{"formula": "EuS", "sg": "Fm-3m", "case": "(110) surface, 6.1 Å film", "xc": "DFT-PBEsol", "electronic density of states near the Fermi level (within about 0.2 eV) [states/eV per atom]": 1.691, "spin polarization ratio near the Fermi energy [%]": 99.97, "maximum atom-resolved spin moment [μB]": 6.657}
{"formula": "CoFeCrSi", "sg": "F-43m, #216", "case": "neutral cobalt vacancy (VCo), 32-atom cell", "xc": "PW91", "remark": "doubtful", "electronic density of states near the Fermi level (within about 0.4 eV) [states/eV per atom]": 0.932, "spin polarization ratio near the Fermi energy [%]": -3.35, "net μ_spin per cell [μB]": 17.74, "maximum atom-resolved spin moment [μB]": 2.195}